First-principles data

FeNi3ZnAl3 intermetallic [P4mm] by SCAN (remark: doubtful: it includes the strain energy of another functional's geometry) -> ΔH_f -0.51 eV atom⁻¹
PbCdSSe [Pmm2] by LDA (remark: doubtful: it includes the strain energy of another functional's geometry) -> ΔH_f -0.48 eV atom⁻¹